DFT results

a Si dangling bond (backed by three C) near the interface of SiO2 on the polar faces of 4H-SiC, 0.8 Å into the 4H-SiC from interface 1, the Si face, (0001), of 4H-SiC against SiO2, total charge +1, reaction: Si-H → H in one of that atom's back bonds / DFT-r2SCAN (remark: one path at one site in one model; an end point may not be fully relaxed; the same calculation in HSE06 missed its lab check) / energy of the transition state relative to the neutral passivated site alone and a hole at the valence edge of 4H-SiC: 2.19 eV / energy of the final state relative to the neutral passivated site alone and a hole at the valence edge of 4H-SiC: 2.11 eV
the reaction MoH2Cp2* → MoHCp2* + H* on Mo(110) precovered with 11.4 H per nm², 1.75 nm² cell / harmonic transition-state theory on rev-vdW-DF2 (remark: this method missed its lab check on clean surfaces' barriers; an adsorbate's ring lies on the surface, and has nearly left its metal; an adsorbed state may be short-lived; may be too fast, as any rise to the separated fragments isn't counted) / log10 of the forward rate constant in s⁻¹ (200 °C): 12.0 / log10 of the forward rate constant in s⁻¹ (300 °C): 12.2 / log10 of the forward rate constant in s⁻¹ (400 °C): 12.4
slab model of the orthorhombic Pca21 ZrO$_2$ (111) surface (free-standing, 2 cation layers), polar axis c, with 4 × (O replaced by 2 F) on each face per 46 Å² cell, faces named by its polarization as cut / r2SCAN+rVV10 (remark: not checked against measurements; the film left that phase as it relaxed, and what it became depends on the search; the phase may yet survive in DFT) / vacuum level at the polarization's positive face minus that at its negative face: -0.12 eV
Ti (space group P6$_3$/mmc), tantalum on the titanium sublattice at the γ$_{us}$ configuration for (10$\bar{1}$0) slip by 1/3[$\bar{1}$2$\bar{1}$0] / PBEsol on r2SCAN geometries (remark: not checked against measurements) / segregation energy (on the site nearest the fault plane, negative if bound): -0.183 eV
grain-boundary N in fcc Cu (Σ19 symmetric tilt, (331) plane, [1$\bar{1}$0] axis), one solute atom per 1.11 nm² / DFT-r2SCAN (remark: this method missed its lab check) / segregation energy from an interstitial site in bulk Cu (negative if bound) (most stable site): -0.70 eV
an extra Zr atom in amorphous Ti42Si8N50, relaxed from the largest voids, mean over sites / PBEsol on r2SCAN geometries (remark: the same calculation in r2SCAN missed its lab check; a learned potential made the glass; other atoms move most in some hops; single hops understate the barrier to diffusion) / barrier of the easiest single hop: 1.69 eV / solution energy at the easiest hop's saddle (against bulk Zr): -0.38 eV
diamond-cubic Ge (space group Fd$\bar{3}$m), bismuth at a substitutional site neighboring a single vacancy, at the measured lattice, charge 0, spin 1/2, about Cs symmetry, nucleus: Ge with 4 Ge at 2.45 to 2.46 Å, 4.18 Å from the atom with the most spin, mean of 2 alike / DFT-HSE06 (remark: probably depends on the cell's size; sensitive to the k-mesh; rough, as it's sensitive to the k-mesh; the isotropic part lacks core polarization) / principal ⁷³Ge hyperfine value (smallest in size): -1.85 MHz / principal ⁷³Ge hyperfine value (middle in size): -2.02 MHz / principal ⁷³Ge hyperfine value (largest in size): -8.05 MHz
gallium zinc oxide (amorphous, 1 Ga per 1 Zn), Zn atom (bonded to 4 O; 3.15 Å from the defect) at interstitial H (charge -1; as H on metal; nearest metals Zn at 1.7 Å, Ga at 1.8 Å, Zn at 3.1 Å, Zn at 3.2 Å and Ga at 3.2 Å) / DFT-r2SCAN (remark: not checked against measurements; a learned potential made the glass; usually not the lowest form at this charge; without the cell's charged background, about 0.2 eV higher per unit of positive charge; with the core hole its sign may differ) / initial-state Zn 1s binding-energy shift (relative to its element's mean in the defect-free film): -0.21 eV / initial-state Zn 1s binding-energy shift (relative to the same atom without the defect): -0.04 eV